Computed values

Task: estimate the GGA-PBEsol result for trigonal strontium titanium tin oxide (Sr<sub>3</sub>Ti<sub>2</sub>SnO<sub>9</sub>) (P-3m1).
Answer: cell volume per atom 12.3 Å³/atom

Q: What does SevenNet-0 (machine-learned potential) give for hexagonal Ti<sub>3</sub>C<sub>2</sub>Ta (P6<sub>3</sub>/mmc)?
A: The formation energy from the elements is -0.65 eV atom⁻¹.

Q: What does SevenNet-0 (machine-learned potential) give for rhombohedral hafnium tantalum nitride (Hf<sub>3</sub>TaN<sub>3</sub>) (R3m)?
A: The elastic constant C<sub>44</sub> is 56.48 GPa, the Poisson's ratio (Voigt–Reuss–Hill average) is 0.378, the speed of sound (longitudinal, polycrystalline) is 4.453 km/s, the polycrystalline transverse sound velocity is 1.973 km/s and the Debye temperature from elastic constants is 281.3 K.

Task: estimate the r²SCAN result for tetragonal NaAgCdSiTe<sub>4</sub> (I-4) (remark: without LO-TO splitting).
Answer: highest Γ-point phonon frequency 348 1/cm

Q: What does r²SCAN give for tetragonal LiZnPSe<sub>4</sub> (I-4) (keeping the LiZnPS<sub>4</sub> lattice)?
A: The mean distance to the closest neighbouring atom is 2.249 angstrom and the average first-shell bond length around the Se site is 2.192 angstrom.

Task: estimate the r²SCAN+D3(BJ)-ATM result for orthorhombic rubidium palladium oxide (Rb<sub>2</sub>PdO<sub>2</sub>) (Cmc2<sub>1</sub>).
Answer: direction-averaged hole mass m<sub>h</sub> (harmonic mean) 2.230 m_0

Task: estimate the GGA-PBEsol result for CdHg2ZnTeS3 (Amm2).
Answer: G<sub>H</sub> 17.86 GPa, Young's modulus E in the Hill approximation 48.55 GPa, highest Gamma-point phonon wavenumber of the calculated cell 286.4 1/cm, alloy formation enthalpy from the Amm2 parent compounds CdHg<sub>2</sub>ZnTe<sub>4</sub> and CdHg<sub>2</sub>ZnS<sub>4</sub> 9.795 meV atom⁻¹, Poisson's ratio (Voigt–Reuss–Hill average) 0.359 and speed of sound (longitudinal, polycrystalline) 3.543 km/s

Task: estimate the r²SCAN result for NaLiBe2P2 (P-3m1).
Answer: cell volume per atom 15.6 Å³/atom